Computed values

| compound | symmetry | case | method | remark | result | lab value |
|---|---|---|---|---|---|---|
| ilmenite-type MgSnO3 | R-3 | - | HSE | - | calculated band gap 4.67 eV | MgSnO3 (phase not stated): optical gap = 3.38 eV (film, direct allowed, spray-deposited from 1:1 Mg:Sn solution, annealed at 500 C, Tauc plot) |
| Al3PAs2 | I-4m2 | - | LDA | - | static εr 11.1 | - |
| hexagonal ordered Ge₀.₇₅Sn₀.₂₅ | P6̄m2 | - | GGA-PBEsol | - | density ρ 5.435 g/cm^3; mean NN distance 2.499 Å; lattice parameter along the a axis 4.169 Å; unit-cell parameter c 13.66 Å; ⟨d⟩ from the Sn site to its 4 NNs 2.649 Å | - |
| tetragonal Al₃C₂F | P4̄m2 | - | GGA-PBEsol | doubtful: it includes the strain energy of another functional's geometry | formation enthalpy -0.26 eV per atom | - |
| VReS4 | - | sheet, +2% biaxial strain in its plane | r²SCAN | - | electron affinity 4.89 eV | - |
| hexagonal TaFe₆Si₆ | P6/mmm | - | PET-OMat-S (machine-learned potential) | not the ground state; without LO-TO splitting | highest optical phonon frequency at Γ 483 cm-1 | - |
| monoclinic PbHf₂SiO₈ | P2 | constrained to the SnHf₂SiO₈ lattice | GGA-PBE | - | me* 0.71 m0 | - |
| orthorhombic LuV₂Fe₁₀ | Immm | - | GGA-PBE | - | formation enthalpy -0.09 eV per atom | - |
| monoclinic SnBr₄ | P2₁/c | - | LDA | - | me* 0.52 m0 | - |
| tetragonal YSc₂InN₄ | I4̄m2 | (110) in-plane biaxial strain of -1.2% | GGA-PBE | - | relative change in the (110) interplanar spacing 0.687 % | - |
| Ga4AlPAs4 | I-4m2 | - | PBE+D3 | - | me* 0.06 m0 | - |
| Co2Ni3CuAl6 | Cm | - | EAM (force field) | - | bulk modulus B 102 GPa | - |
| orthorhombic FeCoPtNi | Pmmm | - | vdW-DF-cx | - | volume per atom 12.0 A^3/atom | - |
| orthorhombic CuS₂ | Pnnm | - | LDA | - | electronic density of states near the Fermi level (within about 0.2 eV) 0.414 states/eV per atom | - |
| orthorhombic ordered W₀.₅Mo₀.₅ | Cmmm | (001) in-plane biaxial strain of -1.5% | GGA-PBEsol | - | lowest ω_opt(Γ) (< 0 if imaginary) 144.3 cm-1 | - |
| trigonal HfSSe | P3̄m1 | pressurized to 2 GPa | rev-vdW-DF2 | - | volume per atom 22.4 A^3/atom | - |
| hexagonal La₂ZrN₂S₂ | P6̄m2 | - | PET-MAD-S 1.6 (machine-learned potential) | - | lowest ω_opt(Γ) (< 0 if imaginary) 28.42 cm-1 | - |
| Ge5SiN8 | I-4 | +2.4% biaxial strain in the (001) plane, other dimensions held | LDA | doubtful | orientationally averaged effective hole mass (harmonic average) 1.500 m0 | - |
| rhombohedral YNbCS | R3m | - | optB88-vdW | - | electronic density of states near the Fermi level (within about 0.2 eV) 0.277 states/eV per atom; mean Fermi speed 3.108 10⁵ m/s | - |
| rhombohedral SnPb₄S₄Se | R3m | - | LDA | - | volume per atom 24.7 A^3/atom | - |
| orthorhombic Hf₃NbO₈ | Amm2 | - | GGA-PBEsol | - | volume per atom 10.7 A^3/atom | - |
| rhombohedral ScCl₃ | R3̄ | (0001) in-plane biaxial strain of +1.5% | LDA | doubtful | me* 3.49 m0 | - |
| monoclinic Pb₆OS₅ | C2/m | - | r²SCAN | doubtful: it includes the strain energy of another functional's geometry | formation enthalpy -0.72 eV per atom | - |
| rhombohedral ordered GaP₀.₈As₀.₂ | R3m | - | GGA-PBE | - | me* 0.08 m0 | - |